crystal & symmetry & case & theory & remark & result \\
\hline
Y$_2$C$_3$N$_6$ & C2/m, #12 & +2% axial strain along [010] at fixed cross-section & PBEsol & - & theoretical minimum direct band gap 2.553 eV \\
BaAl$_2$Ga$_2$O$_7$ & P6$_3$/m, #176 & at 1.5 GPa & HSE06 & - & theoretical minimum direct band gap 5.886 eV; hole effective mass (harmonic mean over directions) 2.163 m0 \\
CaAt$_2$ & P$\bar{3}$m1, #164 & - & PBEsol & - & theoretical minimum direct band gap 2.902 eV \\
ordered Cs$_{1.5}$Rb$_{0.5}$KAs & P3m1 & - & PBEsol & doubtful: the gap is so narrow that the bands may be crossed or inverted & theoretical minimum direct band gap 0.262 eV \\
SrLa$_2$Te$_2$F$_4$ & I4/mmm, #139 & -1% strain applied along the [001] axis & HSE12s & - & theoretical minimum direct band gap 1.321 eV \\
B$_2$PSb & I$\bar{4}$2d, #122 & cell parameters taken from B$_2$PAs & HSE06 & - & theoretical minimum direct band gap 1.512 eV; arithmetic mean of the Voigt and Reuss shear moduli 150.7 GPa; isotropic Young's modulus in the Voigt–Reuss–Hill (VRH) scheme 371.6 GPa; C11 380.3 GPa; C12 158.2 GPa; C13 158.4 GPa \\
InGa7Se5S3 & P3m1 & -4.5% biaxial strain in the (0001) plane & HSE06+D3 & - & theoretical minimum direct band gap 3.033 eV; E$_{strain}$ 43.02 meV per atom; ⟨σ$_∥$⟩ (tension positive) -5.182 GPa \\
C$_8$H$_{20}$AuF$_6$N$_4$P & C2/m, #12 & at 4 GPa & rev-vdW-DF2 & doubtful: the k-points may have missed a band edge, or a crossing of bands & theoretical minimum direct band gap 3.480 eV \\
ordered CaSe$_{0.8}$Te$_{0.2}$ & I4/m, #87 & - & r2SCAN & - & theoretical minimum direct band gap 2.848 eV \\
TiCl$_2$ & Fmm2, #42 & +0.5% (010) biaxial strain & DD-RSH-CAM & - & theoretical minimum direct band gap 1.511 eV \\
Mg$_2$ZnBN$_3$ & P6$_3$/mmc, #194 & - & HSE06 & - & theoretical minimum direct band gap 2.103 eV; hole effective mass (harmonic mean over directions) 0.510 m0 \\
Mg$_2$ZnHg$_3$O$_6$ & C2/m, #12 & - & HSE06 & - & theoretical minimum direct band gap 3.146 eV; hole effective mass (harmonic mean over directions) 1.624 m0 \\